Relaxed structures from a DFT study of an ordered monolayer of the alcohol C4H10O (R-OH → RO* + H*, R = butyl, H* on a surface anion) on bare rutile SnO2(110)

They can include metastable forms, forms that only their symmetry keeps from distorting, and reference structures, such as a clean host or a free molecule. Many lattices were held, and may come from another functional. Learned potentials proposed many of the starting structures, and made any amorphous part.

A slab (8 C, 20 H, 34 O and 16 Sn atoms), relaxed in rev-vdW-DF2 with the first 24 atoms held:
78
Lattice="5.2423 3.6658 0 -3.8451 5.4987 0 0 0 36" pbc="T T F"
O 0.697 4.582 1
O 3.318 6.415 1
Sn -0.614 3.666 2.164
Sn 2.007 5.498 2.164
O 0.594 1.937 2.285
O 3.216 3.77 2.285
O -1.823 5.394 2.286
O 0.799 7.226 2.286
Sn 2.619 1.833 2.57
Sn 5.24 3.666 2.57
O 0.697 4.582 3.616
O 3.318 6.415 3.616
O 2.619 1.833 4.556
O 5.24 3.666 4.556
Sn 0.696 4.582 5.634
Sn 3.317 6.415 5.634
O 0.139 2.589 5.745
O 2.76 4.421 5.745
O -1.367 4.743 5.744
O 1.254 6.576 5.744
Sn 1.308 0.917 5.898
Sn 3.93 2.749 5.898
O 2.619 1.833 7.166
O 5.24 3.666 7.166
O -1.938 2.779 7.769
O 0.672 4.605 7.774
Sn -0.627 3.68 9.11
O 3.18 3.835 9.13
Sn 1.999 5.513 9.083
Sn 2.607 1.855 9.233
O 0.546 1.994 9.156
O -1.807 5.361 9.228
O 0.826 7.198 9.22
Sn 5.223 3.686 9.271
O 0.73 4.562 10.449
O 3.318 6.385 10.448
O 2.565 1.949 11.253
O 5.156 3.756 11.356
O -1.384 4.778 12.369
Sn -1.961 2.807 12.522
Sn 0.669 4.613 12.523
Sn 1.328 0.978 12.627
O 0.093 2.629 12.643
O 1.225 6.587 12.557
Sn 3.864 2.766 12.669
O 2.726 4.499 12.77
O 2.594 1.853 13.922
O -3.747 5.386 14.016
H -3.228 4.661 14.461
O -1.922 3.213 14.631
H -0.718 4.059 14.728
O 0.204 4.573 14.662
H -0.543 1.769 15.244
H 3.01 4.907 15.269
H 1.044 6.285 15.444
C 3.674 5.76 15.489
C 0.465 5.424 15.809
H -1.333 6.597 15.874
H 1.102 4.84 16.498
C -0.79 5.897 16.528
H -1.456 5.045 16.738
C -1.636 2.442 16.968
H -0.828 3.15 17.229
H 2.651 6.614 17.202
H 2.95 4.14 17.573
H 4.703 4.345 17.558
H 0.234 7.446 17.638
C 3.757 4.851 17.826
C -0.423 6.582 17.847
H 1.562 2.21 17.989
H 0.167 5.891 18.48
C 2.184 1.545 18.613
H -2.286 6.183 18.902
C 3.732 5.152 19.323
H 2.449 2.091 19.531
H -0.712 2.194 19.599
H 2.77 5.604 19.618
H 3.872 4.24 19.924

A slab (8 C, 20 H, 34 O and 16 Sn atoms), relaxed in rev-vdW-DF2 with the first 24 atoms held:
78
Lattice="-6.4663 3.6658 0 -5.2423 -3.6658 0 0 0 36" pbc="T T F"
O -7.167 -0.917 1
O -4.546 0.916 1
Sn -5.856 0 2.164
Sn -3.235 1.833 2.164
O -4.648 -1.729 2.285
O -9.686 -0.105 2.286
O -2.027 0.104 2.285
O -7.065 1.728 2.286
Sn -2.623 -1.833 2.57
Sn -0.002 0 2.57
O -7.167 -0.917 3.616
O -4.546 0.916 3.616
O -2.624 -1.833 4.556
O -0.003 0 4.556
Sn -7.167 -0.917 5.634
Sn -4.546 0.916 5.634
O -5.103 -1.077 5.745
O -9.231 -0.756 5.744
O -2.482 0.756 5.745
O -6.61 1.077 5.744
Sn -3.934 -2.749 5.898
Sn -1.313 -0.916 5.898
O -2.623 -1.833 7.166
O -0.002 0 7.166
O -7.136 -0.96 7.778
O -4.519 0.875 7.781
O -9.639 -0.166 9.113
Sn -5.844 -0.021 9.117
O -7.022 1.663 9.112
Sn -3.22 1.813 9.11
O -4.661 -1.706 9.246
Sn -9.067 1.801 9.244
Sn -6.445 3.632 9.239
O -2.042 0.125 9.251
O -7.207 -0.866 10.458
O -4.586 0.98 10.459
O -8.959 1.649 11.307
O -6.33 3.467 11.287
O -5.049 -1.155 12.263
O -2.434 0.678 12.295
Sn -7.101 -1.01 12.548
Sn -4.49 0.83 12.54
Sn -10.356 0.847 12.6
Sn -7.73 2.69 12.605
O -9.159 -0.82 12.813
O -6.575 0.994 12.766
O -5.295 -3.586 13.95
O -2.7 -1.729 13.995
H -5.862 -2.711 14.304
H -3.249 -0.976 14.408
O -6.545 -1.529 14.494
O -4.189 0.456 14.534
H -6.12 0.967 15.165
H -4.906 2.223 15.389
C -5.067 1.128 15.453
H -8.273 -1.527 15.649
C -7.194 -1.392 15.764
H -7.03 -0.372 16.147
H -1.787 0.247 16.505
H -5.533 -2.483 16.615
C -6.629 -2.416 16.747
C -4.833 0.669 16.882
H -5.028 -0.412 16.963
H -3.776 0.8 17.137
H -5.609 2.538 17.63
H -6.769 1.215 17.699
C -5.703 1.461 17.866
C -6.949 -2.04 18.2
H -7.966 -1.614 18.257
H -6.28 -1.226 18.512
H -2.241 -0.374 18.893
H -0.545 0.073 19.186
C -1.576 0.459 19.175
C -5.343 1.235 19.336
H -5.304 0.164 19.589
H -4.356 1.659 19.577
H -6.079 1.705 20.007
H -1.831 0.762 20.202

A slab (8 C, 20 H, 34 O and 16 Sn atoms), relaxed in rev-vdW-DF2 with the first 24 atoms held:
78
Lattice="5.2423 3.6658 0 -3.8451 5.4987 0 0 0 36" pbc="T T F"
O 0.697 4.582 1
O 3.318 6.415 1
Sn -0.614 3.666 2.164
Sn 2.007 5.498 2.164
O 0.594 1.937 2.285
O 3.216 3.77 2.285
O -1.823 5.394 2.286
O 0.799 7.226 2.286
Sn 2.619 1.833 2.57
Sn 5.24 3.666 2.57
O 0.697 4.582 3.616
O 3.318 6.415 3.616
O 2.619 1.833 4.556
O 5.24 3.666 4.556
Sn 0.696 4.582 5.634
Sn 3.317 6.415 5.634
O 0.139 2.589 5.745
O 2.76 4.421 5.745
O -1.367 4.743 5.744
O 1.254 6.576 5.744
Sn 1.308 0.917 5.898
Sn 3.93 2.749 5.898
O 2.619 1.833 7.166
O 5.24 3.666 7.166
O 0.672 4.619 7.769
O 3.282 6.457 7.766
O 0.535 1.994 9.118
Sn -0.642 3.675 9.074
O 3.179 3.845 9.131
Sn 2.003 5.527 9.086
Sn 2.591 1.87 9.244
Sn 5.224 3.689 9.276
O -1.801 5.368 9.257
O 0.813 7.198 9.254
O 0.736 4.508 10.386
O -1.906 2.73 10.482
O 2.478 2.021 11.281
O -0.088 0.135 11.356
O 1.165 6.577 12.349
Sn 0.673 4.6 12.382
O -1.351 4.81 12.455
Sn 3.24 6.507 12.602
Sn 1.303 0.999 12.693
Sn 3.864 2.78 12.673
O 0.072 2.684 12.827
O 2.687 4.505 12.802
O -1.188 7.302 13.96
O 1.461 9.071 13.99
H -3.208 4.593 14.369
O 2.835 7.01 14.576
H 1.24 5.646 14.853
H 1.973 2.605 15.353
C 2.075 6.12 15.423
H 2.721 5.299 15.774
H -0.122 1.666 15.877
O 1.48 2.988 16.129
H 0.867 7.737 16.192
C 0.633 1.951 16.638
C 1.458 6.888 16.584
H -0.222 5.553 16.76
H 1.232 1.039 16.85
H 2.265 7.318 17.206
C 0.546 5.991 17.425
H -0.706 3.284 17.662
H 3.624 4.574 17.794
H 1.126 5.138 17.814
C -0.064 2.417 17.903
H -0.734 7.582 18.189
C -0.9 1.304 18.537
H 0.694 2.774 18.625
C -0.134 6.74 18.57
H -0.238 0.458 18.795
H -0.802 6.072 19.138
H 0.606 7.148 19.278
H 2.906 6.263 19.55
C 3.589 5.43 19.784
H 2.987 4.615 20.216
H -0.955 2.116 20.561

A slab (8 C, 20 H, 50 O and 24 Sn atoms), relaxed in rev-vdW-DF2 with the first 36 atoms held:
102
Lattice="-9.0874 1.8329 0 1.2239 -7.3316 0 0 0 36" pbc="T T F"
O -0.701 -4.583 1
O -7.167 -0.917 1
O -4.546 0.916 1
Sn -2.011 -5.499 2.164
Sn 0.61 -3.666 2.164
Sn -5.856 0 2.164
O -5.841 -5.604 2.286
O -3.22 -3.771 2.286
O -7.269 -3.562 2.285
O -0.599 -1.938 2.286
O -4.648 -1.729 2.285
O -2.027 0.104 2.285
Sn -5.245 -3.666 2.57
Sn -2.623 -1.833 2.57
Sn -0.002 0 2.57
O -0.701 -4.583 3.616
O -7.167 -0.917 3.616
O -4.546 0.916 3.616
O -5.245 -3.666 4.556
O -2.624 -1.833 4.556
O -0.003 0 4.556
Sn -0.701 -4.582 5.634
Sn -7.167 -0.917 5.634
Sn -4.546 0.916 5.634
O -1.258 -6.576 5.745
O -2.765 -4.422 5.744
O -7.725 -2.91 5.745
O -0.144 -2.589 5.744
O -5.103 -1.077 5.745
O -6.61 1.077 5.744
Sn -6.555 -4.582 5.898
Sn -3.934 -2.749 5.898
Sn -1.313 -0.916 5.898
O -5.245 -3.666 7.166
O -2.623 -1.833 7.166
O -0.002 0 7.166
O -3.349 -6.372 7.746
O -0.704 -4.524 7.778
O -7.226 -0.891 7.778
Sn -2.006 -5.467 9.047
Sn -5.888 0.007 9.047
O -7.32 -3.496 9.119
O -4.693 -1.66 9.087
O -2.068 0.166 9.138
O -5.821 -5.63 9.235
O -3.2 -3.798 9.235
Sn -5.268 -3.631 9.249
Sn 0.596 -3.645 9.168
Sn 1.206 -7.299 9.262
O -0.587 -1.959 9.275
Sn -2.652 -1.806 9.259
O -4.497 0.846 10.344
O -0.697 -4.639 10.477
O -7.111 -0.942 10.48
O 1.131 -7.149 11.328
O -5.364 -3.471 11.277
O -2.781 -1.688 11.333
Sn -3.352 -6.366 12.329
O -0.182 -2.518 12.319
O -2.837 -4.408 12.365
O -6.597 1.164 12.366
Sn -0.768 -4.499 12.584
Sn -1.354 -0.867 12.608
Sn -7.219 -0.823 12.592
Sn -6.564 -4.48 12.678
Sn -4.016 -2.721 12.703
O -1.348 -6.529 12.796
O -7.803 -2.816 12.786
O -5.126 -0.941 12.841
O -5.228 -3.701 13.96
O -2.532 -1.939 13.995
O -9.05 1.749 13.977
H -8.477 0.937 14.346
H -1.993 -2.745 14.39
O -1.235 -4.086 14.543
O -7.612 -0.266 14.557
H -5.699 0.499 15.016
H 0.692 -4.432 15.274
H -5.992 -2.098 15.344
H -0.824 -6.512 15.418
C -6.548 -0.031 15.503
C -0.35 -4.431 15.63
C -6.059 -1.327 16.133
H -3.962 -0.818 16.077
C -0.686 -5.785 16.237
H -6.949 0.667 16.263
H -0.429 -3.624 16.383
H -4.14 -3.294 16.472
H -7.7 -4.415 16.589
H -1.646 -5.731 16.783
C -4.691 -1.217 16.806
H -1.135 -1.072 16.82
H -6.81 -1.686 16.86
C 0.437 -6.281 17.153
C -4.206 -2.579 17.309
H -4.728 -0.492 17.641
C -1.024 -0.369 17.664
H -3.214 -2.51 17.782
H 0.559 -5.59 18.008
H -4.905 -2.998 18.052
H -0.188 -0.72 18.29
H -1.944 -0.429 18.268

A slab (8 C, 20 H, 50 O and 24 Sn atoms), relaxed in rev-vdW-DF2 with the first 36 atoms held:
102
Lattice="7.8635 5.4987 0 -3.8451 5.4987 0 0 0 36" pbc="T T F"
O 0.697 4.582 1
O 3.318 6.415 1
O 5.939 8.248 1
Sn -0.614 3.666 2.164
Sn 2.007 5.498 2.164
Sn 4.628 7.331 2.164
O 0.594 1.937 2.285
O 3.216 3.77 2.285
O -1.823 5.394 2.286
O 5.837 5.603 2.285
O 0.799 7.226 2.286
O 3.42 9.059 2.286
Sn 2.619 1.833 2.57
Sn 5.24 3.666 2.57
Sn 7.861 5.499 2.57
O 0.697 4.582 3.616
O 3.318 6.415 3.616
O 5.939 8.248 3.616
O 2.619 1.833 4.556
O 5.24 3.666 4.556
O 7.861 5.499 4.556
Sn 0.696 4.582 5.634
Sn 3.317 6.415 5.634
Sn 5.939 8.248 5.634
O 0.139 2.589 5.745
O 2.76 4.421 5.745
O -1.367 4.743 5.744
O 5.381 6.254 5.745
O 1.254 6.576 5.744
O 3.875 8.409 5.744
Sn 1.308 0.917 5.898
Sn 3.929 2.749 5.898
Sn 6.551 4.582 5.898
O 2.619 1.833 7.166
O 5.24 3.666 7.166
O 7.861 5.499 7.166
O 5.968 8.205 7.747
O 0.751 4.56 7.777
O 3.319 6.355 7.777
Sn 4.625 7.3 9.049
Sn -0.584 3.657 9.05
O -1.77 5.332 9.088
O 3.458 8.988 9.089
O 0.573 1.964 9.237
Sn 2.021 5.476 9.158
O 5.818 5.631 9.242
O 0.842 7.164 9.174
Sn 4.042 10.96 9.245
O 3.202 3.788 9.273
Sn -1.211 7.296 9.267
Sn 1.421 9.137 9.265
O 5.889 8.318 10.35
O 0.645 4.609 10.473
O 3.309 6.471 10.472
O -1.153 7.135 11.339
O 1.547 9.025 11.339
O 4.161 10.791 11.272
Sn -1.896 2.713 12.341
O 2.815 4.35 12.301
O 0.128 2.502 12.35
O 5.465 6.24 12.371
Sn 0.757 4.484 12.574
Sn 3.385 6.32 12.571
Sn 0.126 8.177 12.604
Sn -2.545 6.319 12.704
Sn 2.794 10.054 12.688
O -1.317 4.625 12.816
O 1.305 6.497 12.786
O 3.96 8.317 12.804
O 2.575 1.918 13.994
O 5.161 3.747 13.992
O 7.829 5.529 13.973
H 2.018 2.702 14.397
H 4.618 4.532 14.394
O 1.04 3.907 14.516
O 3.682 5.835 14.552
H 5.833 7.435 15.066
H 3.285 7.774 15.231
H 1.083 5.776 15.461
C 3.796 6.854 15.565
C 0.8 4.727 15.67
H -0.283 4.711 15.905
C 5.234 7.165 15.965
H 5.996 5.135 16.065
H 0.112 1.147 16.284
H 3.251 6.485 16.455
H 2.681 4.251 16.591
H 5.218 8.072 16.6
C 5.94 6.029 16.708
C 1.605 4.184 16.839
H 1.374 3.111 16.961
C -0.514 0.907 17.158
H 5.323 5.75 17.584
H -0.028 0.079 17.698
H -0.534 1.783 17.829
H 1.538 5.996 18.026
C 1.317 4.919 18.147
H 0.236 4.855 18.371
H 3.204 4.429 19.126
C 2.121 4.355 19.318
H 1.886 3.29 19.479
H 1.907 4.892 20.255

A slab (8 C, 20 H, 50 O and 24 Sn atoms), relaxed in rev-vdW-DF2 with the first 36 atoms held:
102
Lattice="-9.0874 1.8329 0 1.2239 -7.3316 0 0 0 36" pbc="T T F"
O -0.701 -4.583 1
O -7.167 -0.917 1
O -4.546 0.916 1
Sn -2.011 -5.499 2.164
Sn 0.61 -3.666 2.164
Sn -5.856 0 2.164
O -5.841 -5.604 2.286
O -3.22 -3.771 2.286
O -7.269 -3.562 2.285
O -0.599 -1.938 2.286
O -4.648 -1.729 2.285
O -2.027 0.104 2.285
Sn -5.245 -3.666 2.57
Sn -2.623 -1.833 2.57
Sn -0.002 0 2.57
O -0.701 -4.583 3.616
O -7.167 -0.917 3.616
O -4.546 0.916 3.616
O -5.245 -3.666 4.556
O -2.624 -1.833 4.556
O -0.003 0 4.556
Sn -0.701 -4.582 5.634
Sn -7.167 -0.917 5.634
Sn -4.546 0.916 5.634
O -1.258 -6.576 5.745
O -2.765 -4.422 5.744
O -7.725 -2.91 5.745
O -0.144 -2.589 5.744
O -5.103 -1.077 5.745
O -6.61 1.077 5.744
Sn -6.555 -4.582 5.898
Sn -3.934 -2.749 5.898
Sn -1.313 -0.916 5.898
O -5.245 -3.666 7.166
O -2.623 -1.833 7.166
O -0.002 0 7.166
O -3.35 -6.373 7.746
O -0.704 -4.522 7.776
O -7.225 -0.892 7.778
Sn -2.008 -5.466 9.044
Sn -5.889 0.007 9.048
O -7.321 -3.495 9.123
O -4.695 -1.66 9.089
O -2.067 0.169 9.136
O -5.822 -5.63 9.234
O -3.2 -3.797 9.235
Sn -5.268 -3.631 9.25
Sn 0.594 -3.645 9.165
Sn 1.205 -7.298 9.266
O -0.586 -1.957 9.273
Sn -2.651 -1.803 9.258
O -4.497 0.851 10.343
O -0.701 -4.641 10.474
O -7.114 -0.942 10.48
O 1.13 -7.144 11.338
O -5.361 -3.476 11.278
O -2.775 -1.682 11.326
Sn -3.361 -6.366 12.327
O -0.197 -2.528 12.315
O -2.847 -4.412 12.383
O -6.607 1.164 12.363
Sn -0.77 -4.497 12.579
Sn -1.352 -0.863 12.61
Sn -7.219 -0.826 12.588
Sn -6.555 -4.479 12.694
Sn -4.017 -2.707 12.697
O -1.345 -6.515 12.817
O -7.808 -2.822 12.787
O -5.122 -0.937 12.806
O -5.239 -3.656 13.97
O -2.543 -1.917 13.986
O -9.021 1.715 13.984
H -1.969 -2.738 14.347
H -8.449 0.928 14.38
O -7.471 -0.245 14.541
O -1.146 -3.952 14.553
H -2.507 -5.5 15.011
H -7.707 -2.188 15.274
H 0.002 -6.114 15.392
C -1.737 -4.864 15.5
H -5.289 -1.387 15.48
C -7.42 -1.187 15.633
C -0.688 -5.739 16.167
H -2.277 -4.248 16.243
H -3.122 -0.194 16.227
C -6.043 -1.253 16.276
H -8.186 -0.876 16.368
H -6.18 -3.358 16.69
H -0.761 -0.894 16.692
H -5.816 -0.298 16.786
H -0.081 -5.121 16.853
C -2.496 0.398 16.92
H -3.791 -2.652 17.114
C -5.949 -2.432 17.248
C -1.397 -0.493 17.499
H -1.942 -6.584 17.727
C -4.569 -2.56 17.891
H -6.719 -2.333 18.035
H -1.813 -1.345 18.058
H -0.745 0.074 18.184
H -4.507 -3.447 18.541
H -4.327 -1.676 18.502

A slab (4 C, 10 H, 33 O and 16 Sn atoms), relaxed in rev-vdW-DF2 with the first 24 atoms held:
63
Lattice="-6.4663 3.6658 0 -5.2423 -3.6658 0 0 0 36" pbc="T T F"
O -7.167 -0.917 1
O -4.546 0.916 1
Sn -5.856 0 2.164
Sn -3.235 1.833 2.164
O -4.648 -1.729 2.285
O -9.686 -0.105 2.286
O -2.027 0.104 2.285
O -7.065 1.728 2.286
Sn -2.623 -1.833 2.57
Sn -0.002 0 2.57
O -7.167 -0.917 3.616
O -4.546 0.916 3.616
O -2.624 -1.833 4.556
O -0.003 0 4.556
Sn -7.167 -0.917 5.634
Sn -4.546 0.916 5.634
O -5.103 -1.077 5.745
O -9.231 -0.756 5.744
O -2.482 0.756 5.745
O -6.61 1.077 5.744
Sn -3.934 -2.749 5.898
Sn -1.313 -0.916 5.898
O -2.623 -1.833 7.166
O -0.002 0 7.166
O -7.189 -0.884 7.763
O -4.58 0.964 7.761
Sn -8.481 -1.805 9.073
O -4.691 -1.658 9.119
Sn -5.883 0.013 9.077
O -2.078 0.168 9.12
Sn -5.266 -3.635 9.249
O -9.663 -0.128 9.246
O -7.051 1.699 9.244
Sn -2.646 -1.801 9.28
O -4.508 0.865 10.376
O -7.146 -0.951 10.474
O -5.365 -3.486 11.278
O -2.722 -1.694 11.362
O -9.29 -0.726 12.42
Sn -4.592 0.986 12.37
O -6.617 1.149 12.374
Sn -7.208 -0.854 12.594
Sn -4.006 -2.709 12.693
Sn -1.325 -0.83 12.688
O -5.118 -0.943 12.8
O -2.601 0.816 12.798
O -5.262 -3.64 13.951
O -9.009 1.727 14.027
H -8.464 0.962 14.435
O -7.529 -0.415 14.556
H -5.652 1.507 14.854
H -5.864 -1.502 15.232
C -6.71 -0.918 15.634
H -4.281 0.601 15.59
C -5.212 1.162 15.812
H -9.456 -0.588 16.116
H -7.325 -1.612 16.236
C -6.215 0.231 16.499
C -4.903 2.405 16.645
H -7.089 0.822 16.834
H -5.829 2.966 16.846
H -5.757 -0.194 17.412
H -4.45 2.131 17.612

A slab (4 C, 10 H, 33 O and 16 Sn atoms), relaxed in rev-vdW-DF2 with the first 24 atoms held:
63
Lattice="-6.4663 3.6658 0 -5.2423 -3.6658 0 0 0 36" pbc="T T F"
O -7.167 -0.917 1
O -4.546 0.916 1
Sn -5.856 0 2.164
Sn -3.235 1.833 2.164
O -4.648 -1.729 2.285
O -9.686 -0.105 2.286
O -2.027 0.104 2.285
O -7.065 1.728 2.286
Sn -2.623 -1.833 2.57
Sn -0.002 0 2.57
O -7.167 -0.917 3.616
O -4.546 0.916 3.616
O -2.624 -1.833 4.556
O -0.003 0 4.556
Sn -7.167 -0.917 5.634
Sn -4.546 0.916 5.634
O -5.103 -1.077 5.745
O -9.231 -0.756 5.744
O -2.482 0.756 5.745
O -6.61 1.077 5.744
Sn -3.934 -2.749 5.898
Sn -1.313 -0.916 5.898
O -2.623 -1.833 7.166
O -0.002 0 7.166
O -7.138 -0.959 7.761
O -4.528 0.889 7.762
O -9.639 -0.166 9.129
Sn -5.834 -0.008 9.075
O -7.025 1.662 9.129
Sn -3.238 1.807 9.073
O -4.665 -1.694 9.239
O -2.054 0.132 9.241
Sn -9.071 1.806 9.282
Sn -6.452 3.641 9.25
O -7.204 -0.867 10.372
O -4.565 0.943 10.479
O -6.362 3.509 11.28
O -9.005 1.708 11.364
O -5.113 -1.143 12.423
Sn -7.132 -0.975 12.362
O -2.428 0.735 12.427
Sn -4.506 0.857 12.606
Sn -10.397 0.839 12.696
Sn -7.713 2.717 12.695
O -9.122 -0.808 12.789
O -6.597 0.955 12.787
O -2.705 -1.717 14.027
O -6.453 3.636 13.957
H -3.245 -0.943 14.435
O -4.138 0.44 14.577
H -6.657 -0.565 15.049
H -5.594 1.729 15.341
C -5.068 0.799 15.618
H -4.723 -2.002 15.84
C -6.065 -0.304 15.957
H -1.81 0.741 15.984
C -5.447 -1.569 16.548
H -4.459 1.018 16.516
H -6.805 0.119 16.664
C -6.492 -2.631 16.887
H -0.782 0.126 17.297
H -4.878 -1.291 17.455
H -7.215 -2.256 17.631

A slab (4 C, 10 H, 33 O and 16 Sn atoms), relaxed in rev-vdW-DF2 with the first 24 atoms held:
63
Lattice="5.2423 3.6658 0 -3.8451 5.4987 0 0 0 36" pbc="T T F"
O 0.697 4.582 1
O 3.318 6.415 1
Sn -0.614 3.666 2.164
Sn 2.007 5.498 2.164
O 0.594 1.937 2.285
O 3.216 3.77 2.285
O -1.823 5.394 2.286
O 0.799 7.226 2.286
Sn 2.619 1.833 2.57
Sn 5.24 3.666 2.57
O 0.697 4.582 3.616
O 3.318 6.415 3.616
O 2.619 1.833 4.556
O 5.24 3.666 4.556
Sn 0.696 4.582 5.634
Sn 3.317 6.415 5.634
O 0.139 2.589 5.745
O 2.76 4.421 5.745
O -1.367 4.743 5.744
O 1.254 6.576 5.744
Sn 1.308 0.917 5.898
Sn 3.93 2.749 5.898
O 2.619 1.833 7.166
O 5.24 3.666 7.166
O 0.726 4.545 7.758
O 3.338 6.382 7.762
Sn -0.59 3.657 9.067
O -1.766 5.339 9.121
Sn 2.007 5.472 9.078
O 0.831 7.154 9.132
O 0.572 1.967 9.242
O 3.196 3.799 9.244
Sn 1.42 9.131 9.247
Sn -1.213 7.31 9.286
O -1.962 2.813 10.378
O 0.677 4.599 10.463
O -3.719 5.329 11.276
O -1.151 7.209 11.373
O 0.123 2.524 12.44
Sn -1.906 2.727 12.377
O 2.836 4.419 12.376
Sn 0.762 4.493 12.576
Sn -2.541 6.335 12.708
Sn 0.154 8.227 12.681
O -1.309 4.652 12.791
O 1.309 6.492 12.757
O 2.556 1.932 14.025
O 5.219 3.674 13.965
H 2.013 2.718 14.419
O 1.075 4.034 14.567
H 2.964 6.207 14.706
H 0.642 5.875 15.446
H 3.491 4.685 15.468
C 1.349 5.035 15.561
C 2.794 5.532 15.585
H -2.945 4.565 16.079
H 1.136 4.561 16.54
H -1.026 2.974 16.749
C 3.152 6.36 16.823
C 2.296 7.619 16.997
H 1.246 7.371 17.224
H 3.064 5.712 17.716
H -2.57 4.574 17.824

A slab (32 O and 16 Sn atoms), relaxed in rev-vdW-DF2 with the first 24 atoms held:
48
Lattice="-6.4663 3.6658 0 -5.2423 -3.6658 0 0 0 36" pbc="T T F"
O -7.167 -0.917 1
O -4.546 0.916 1
Sn -5.856 0 2.164
Sn -3.235 1.833 2.164
O -4.648 -1.729 2.285
O -9.686 -0.105 2.286
O -2.027 0.104 2.285
O -7.065 1.728 2.286
Sn -2.623 -1.833 2.57
Sn -0.002 0 2.57
O -7.167 -0.917 3.616
O -4.546 0.916 3.616
O -2.624 -1.833 4.556
O -0.003 0 4.556
Sn -7.167 -0.917 5.634
Sn -4.546 0.916 5.634
O -5.103 -1.077 5.745
O -9.231 -0.756 5.744
O -2.482 0.756 5.745
O -6.61 1.077 5.744
Sn -3.934 -2.749 5.898
Sn -1.313 -0.916 5.898
O -2.623 -1.833 7.166
O -0.002 0 7.166
O -7.184 -0.892 7.743
O -4.563 0.94 7.743
Sn -8.488 -1.819 9.027
Sn -5.866 0.014 9.027
O -4.695 -1.662 9.143
O -2.074 0.171 9.143
O -9.657 -0.147 9.216
O -7.036 1.686 9.216
Sn -5.258 -3.647 9.296
Sn -2.637 -1.814 9.295
O -7.155 -0.934 10.39
O -4.534 0.9 10.392
O -5.299 -3.588 11.344
O -2.678 -1.755 11.343
Sn -7.181 -0.896 12.394
Sn -4.56 0.938 12.398
O -9.215 -0.775 12.623
O -6.597 1.057 12.62
Sn -3.952 -2.722 12.818
O -5.165 -0.99 12.787
Sn -1.331 -0.889 12.818
O -2.542 0.843 12.786
O -9.077 1.815 14.011
O -6.45 3.64 14.011
